Within GGA-PBEsol, the band of the N-N stretch of NH2 bonded to N (one mode per cell) at the reacting site after the step O-MoCl4* + N2H4 → O-MoCl3(NHNH2)* + HCl (earlier: MoCl5 binds at O-H and loses Cl as HCl) on α-cristobalite SiO2(101) with 4.9 single silanols per nm² (1.6 nm² cell) (remark: not checked against measurements; the product may have lower forms) is found to have a per-cell infrared absorption intensity for light polarized normal to the surface of 13 km/mol.

Within GGA-PBEsol, the band of the antisymmetric C-H stretch of CH3 bonded to Si (6 modes per cell) at the reacting site after the step SiMe3(NMe2) → SiMe3* + NMe2* on InAs(110) (bare) (1.6 nm² cell) (remark: not checked against measurements; the product may have lower forms) is found to have a per-cell infrared absorption intensity for light polarized normal to the surface of 6.9 km/mol.

Within GGA-PBEsol, the band of the twist of NH2 bonded to Hf and Si (mixed with the wag of NH2 bonded to Hf and Si; 2 modes per cell) at the reacting site after the step N-H* + HfCl4 → N-HfCl3* + HCl on β-Si3N4(0001) surface terminated with 6.0 NH2 and 6.0 NH per nm² (1.5 nm² cell) (remark: not checked against measurements; the product may have lower forms; rough, from few k-points) is found to have an in-plane IR intensity per cell (x + y) of 220 km/mol.

Within GGA-PBEsol, the band of the scissor of NH2 bonded to two Mo (2 modes per cell) at the reacting site after the step N2H4 → NH2* + NH2* (N2H4 dissociates at its N-N bond) on pristine Mo(110) (1.1 nm² cell) (remark: not checked against measurements; the product may have lower forms) is found to have a per-cell infrared absorption intensity for light polarized normal to the surface of 57 km/mol.

Within r2SCAN+rVV10, the band of the bend of CH bonded to two C and Ru (mixed with the C-C stretch of CH bonded to two C and Ru; the highest in wavenumber of 5 such; 3 modes per cell) at the reacting site after the step RuCp2 → C10H9Ru* + H* (RuCp2 dissociates at a C-H bond of a ring) on Ru(0001), with a quarter layer of O in hcp hollows (2×2) (1.0 nm² cell) (remark: not checked against measurements; the product may have lower forms) is found to have a per-cell infrared absorption intensity for light polarized normal to the surface of 1.1 km/mol.

Within GGA-PBEsol, the band of the umbrella of CH3 bonded to Sn (3 modes per cell) at the reacting site before the step O-SnMe3* + H2O → O-SnMe2(OH)* + CH4 (earlier: SnMe4 binds at O-H and loses Me as CH4) on amorphous InGaZnO4 with 6.9 OH per nm² (1.2 nm² cell) (remark: not checked against measurements; one small patch, and a learned potential made the glass; rough, from few k-points) is found to have an in-plane IR intensity per cell (x + y) of 14 km/mol.

Within GGA-PBEsol, the band of the Si-H stretch of SiH bonded to three Si (one mode per cell) beside the reacting site before the step SbH3(g) → SbH2* + H* (at two bonded surface atoms (bare Si and bare Si)) on otherwise H-covered Si(110) (1.3 nm² cell) (remark: not checked against measurements; rough, from few k-points) is found to have an in-plane IR intensity per cell (x + y) of 68 km/mol.

Within rev-vdW-DF2, the band of the antisymmetric Hf-O stretch of O bonded to three Hf (mixed with the skeletal bend at Hf bonded to six O; skeletal bend at Hf bonded to seven O; the higher in wavenumber of 2 such; one mode per cell) at the reacting site before the step O-H* + O-HfCl3* → (O)2HfCl2* + HCl (earlier: HfCl4 binds at O-H and loses Cl as HCl; one surface proton had also moved) on hydroxylated m-HfO2(001) (7.6 μ-OH per nm²) (1.1 nm² cell) (remark: not checked against measurements) is found to have a per-cell infrared absorption intensity for light polarized normal to the surface of 68 km/mol.

The band of the bend of CH bonded to two C and Ru (the 4th highest in wavenumber of 5 such; 2 modes per cell) at the reacting site after the step O-H* + Ru(EtCp)2 → O-Ru(EtCp)* + EtCpH on hydroxylated (0001) surface of α-Al2O3 at a bridging OH coverage of 15.3 nm⁻² (1.4 nm² cell) was studied in GGA-PBEsol (remark: not checked against measurements; the product may have lower forms; rough, from few k-points), where its in-plane IR intensity per cell (x + y) equals 14 km/mol.

The band of the antisymmetric C-H stretch of CH3 bonded to N (mixed with the C-H stretch of CH3 bonded to Si; the lower in wavenumber of 2 such; 2 modes per cell) at the reacting site after the step SiMe3(NMe2) → SiMe3* + NMe2* on bare beta-Ga2O3 (010) (1.4 nm² cell) was studied in GGA-PBEsol (remark: not checked against measurements; the product may have lower forms; rough, from few k-points), where its in-plane IR intensity per cell (x + y) equals 64 km/mol.

Within GGA-PBEsol, the band of the antisymmetric Ru-C stretch of CH bonded to two C and Ru (2 modes per cell) at the reacting site after the step RuCp2 → Ru(C5H5)* + C5H5* on pristine Cu(111) (0.9 nm² cell) (remark: not checked against measurements; the product may have lower forms) is found to have a per-cell infrared absorption intensity for light polarized normal to the surface of 0.1 km/mol.

Within GGA-PBEsol, the band of the skeletal bend at CH bonded to two C and Rh (the 2nd highest in wavenumber of 3 such; 2 modes per cell) at the reacting site after the step RuCp2 → Ru(C5H5)* + C5H5* on pristine Rh(111) (1.0 nm² cell) (remark: not checked against measurements; the product may have lower forms) is found to have a per-cell infrared absorption intensity for light polarized normal to the surface of 0.0 km/mol.

The band of the skeletal bend at CH bonded to two C and Ir (mixed with the skeletal bend at Ir bonded to two C and 9 Ir; bend of CH bonded to two C and Ir; the highest in wavenumber of 3 such; 2 modes per cell) at the reacting site before the step C5H5* + H* → CpH (earlier: CpH dissociates at a bond to H) on pristine Ir(111) (1.0 nm² cell) was studied in GGA-PBEsol (remark: not checked against measurements), where its per-cell infrared absorption intensity for light polarized normal to the surface equals 0.6 km/mol.